Computed values

Task: estimate the r2SCAN result for A15 Nb3Pb.
Answer: cell parameter a 5.351 angstrom, mass density 10.53 g/cm^3 and mean distance to the closest neighbouring atom 2.754 angstrom
Experimentally, it has a = 5.27 Å (Cr3Si type).

Task: estimate the PBEsol result for Re2S3Se (space group #156).
Answer: density of states N(E) averaged over approximately E_F ± 0.2 eV 0.737 states/eV per atom

Q: What does PW91 give for Ti3Ta3Al2C4 (space group #164) (remark: doubtful: it includes the strain energy of another functional's geometry)?
A: The formation enthalpy is -0.77 eV/atom.

Q: What does CHGNet 0.3.0 (machine-learned potential) give for Ga2S3 (space group #167) (+1.2% (0001) biaxial strain)?
A: The lowest zone-center optical phonon frequency (negative if imaginary) is -81.33 cm⁻¹.

Task: estimate the PBEsol result for TaNbW5Mo (space group #160) (+0.8% (0001) biaxial strain).
Answer: strain energy 2.665 meV per atom and ⟨σ_∥⟩ (tension positive) 3.652 GPa

Task: estimate the revPBE+D3(BJ) result for MgTe (space group F-43m).
Answer: ν (Hill average) 0.375, longitudinal wave speed c_L in a polycrystal 3.699 km/s, transverse sound velocity v_t of the polycrystalline aggregate 1.656 km/s and elastic Debye temperature θ_D 174.7 K

Task: estimate the PET-OMat-S (machine-learned potential) result for Fe6PtMn (space group #123).
Answer: lowest zone-center optical phonon frequency (negative if imaginary) 119.8 cm⁻¹

Task: estimate the r²SCAN+rVV10 result for CoNiAl2 (space group #4) (at 3 gigapascals).
Answer: density of states N(E) averaged over approximately E_F ± 0.2 eV 0.724 states/eV per atom